Simulation summary

r2SCAN+rVV10 predicts that the reaction N-H* + SiMe3(NHSiMe3) → N-SiMe2(NHSiMe3)* + CH4 (first ligand exchange) on β-Si3N4(0001) terminated with 6.0 NH2 and 6.0 NH groups per nm² (periodic cell with a 1.50 nm² cross section) has a H-C distance at the transition state (a bond that the reaction forms) of 1.74 Å, a Si-N distance at the transition state (a bond that the reaction forms) of 1.87 Å, a N-H distance at the transition state (a bond that the reaction breaks) of 1.11 Å, a Si-C distance at the transition state (a bond that the reaction breaks) of 2.48 Å and a lower bound on the transition state's imaginary frequency of 482 cm-1.

ωB97M(2)//PBE0-D3(BJ) gives the gas-phase reaction TaF4(NiPr2) → TaF4(NHiPr) + propene (remark: not checked against measurements) an activation enthalpy at 298 K (one step) of 245.7 kJ/mol.

DD-PBE0 on HSE06 geometries predicts that Fe_Zr in monoclinic ZrO2 (P2_1/c, #14) (charge -1, spin 5/2, about C1 symmetry, nucleus: Fe with 6 O at 1.96 to 2.34 Å, part of the defect and with the most spin) has a net spin on the atom (in its Voronoi cell) of 4.271 electrons.

HSE06 (partly with r2SCAN force constants) + T-matrix and Boltzmann transport predicts that Si_As in zinc-blende AlAs (charge state -1, free-carrier scattering neglected, defect concentration 1 × 10²⁰ cm⁻³) (remark: the same calculation in r2SCAN missed its lab check on dopants that give free carriers; the defect's scattering is probably a little low) has a lattice thermal conductivity at 200 K of 94.8 W/(m K), a lattice thermal conductivity at 400 K of 49.2 W/(m K) and a lattice thermal conductivity at 600 K of 32.5 W/(m K).

CCSD(T)//ωB97X-D3(BJ) predicts that the gas-phase dissociative ionization e⁻ + BMeBr → BBr + CH3⁺ + 2 e⁻ (remark: not checked against measurements) has a thermochemical threshold energy at 0 K of 12.51 eV.

rev-vdW-DF2 in Quantum ESPRESSO on VASP's geometries gives a parallel bilayer of GaSe-type AlS on H-MoTe2 midway between AbA BccB and AbA CaaC stacking (anion positions in capital letters, lowest plane first, strained to remove the lattice mismatch) (remark: not checked against measurements; sensitive to the choice of valence shells) an energy relative to AbA BccB stacking of 17.36 meV per unit cell.

DD-PBE0 on HSE06 geometries predicts that Mn_Si in diamond cubic Si (Fd-3m, #227) (charge -1, spin 2, about Cs symmetry, nucleus: Si with 3 Si at 2.32 to 2.36 Å and 1 Mn at 2.43 Å, 2.43 Å from the atom with the most spin, mean of 2 alike) (remark: may be spin-contaminated; the isotropic part lacks core polarization) has an isotropic ²⁹Si hyperfine coupling a of 21.3 MHz and an axial ²⁹Si hyperfine coupling b (A∥ = a + 2b) of 0.97 MHz.

DLPNO-CCSD(T)/CBS//B3LYP-D4 plus ωB97M-V/SMD solvation with no outer waters and a literature proton hydration energy predicts that [Ga(C2H4NO2)(H2O)4]²⁺(aq) ⇌ [Ga(C2H4NO2)(OH)(H2O)3]⁺(aq) + H⁺(aq) (ligand, in any protonation state: glycinate) (remark: the same calculation in ωB97M-V/SMD missed its lab check; the method's mean absolute error on like measurements is 4.4 log units) has a pKa at 25 °C of -1.3.

LAK predicts that CrB-type YSi (Cmcm, #63) (at the r2SCAN equilibrium geometry, lattice constants ordered c < a < b) has a product ρλ of resistivity and mean free path (constant mean free path, along a) of 59.2 ×10⁻¹⁶ Ω m², a product ρλ of resistivity and mean free path (constant mean free path, along b) of 33.7 ×10⁻¹⁶ Ω m², a product ρλ of resistivity and mean free path (constant mean free path, along c) of 8.25 ×10⁻¹⁶ Ω m² and a product ρλ of resistivity and mean free path (constant mean free path, from the conductivity's mean over directions) of 17.9 ×10⁻¹⁶ Ω m².

PBE0-D3(BJ)//ωB97X-D3(BJ) gives the gas-phase DEA reaction RuH2F + e⁻ → RuHF + H⁻ (remark: not checked against measurements; a species has a lower, rearranged form; a ground state's spin is unsure) a thermochemical threshold energy at 0 K of 1.68 eV.

PBE0-D3(BJ)/SMD//B3LYP-D4 gives the aqueous-phase reaction in which peroxyacetic acid oxidizes the Ge-Ge bond of the germanium model cluster GeF3-GeH3 (with 3 extra water molecules treated explicitly, 1 mol L⁻¹ etchant, oxidation via a multistep mechanism) (remark: this method missed its lab check; the change with temperature is unreliable; B3LYP-D4 and ωB97M-V disagree, so the saddle may be misplaced; ωB97M-V's barriers for Ge and SiGe are far above those from measured etch rates) a log10 of the Eyring rate per bond in s⁻¹ (80 °C, 1 mol/L of etchant) of 0.0.

rev-vdW-DF2//r2SCAN+rVV10 gives the reaction WCl5 → WCl4* + Cl* at a full inhibitor layer of bis(dimethylamino)dimethylsilane (bound by SiMe2(NMe2)2 → SiC4H12N* + C2H6N*; 1.3 per nm²) on bare tungsten(110) (lateral cell area: 1.48 nm²) (remark: not checked against measurements) a reaction energy (from the separated reactants to the adsorbed products) of -3.39 eV.